First-principles data

| Formula | Case | Functional | d(H···O) to the closest acceptor that O–H points towards [Å] | R(O···O) to the nearest acceptor faced by the O–H group [Å] | ∠O–H···O (nearest acceptor faced by O–H) [degrees] |
|---|---|---|---|---|---|
| cubic Y₂O₃ | O-H pair (Oᵢ–Hᵢ), charge -1, C1 symmetry, atom: the defect's H, with 1 O and 3 Y as neighbours | r2SCAN meta-GGA | 1.48 | 2.44 | 158 |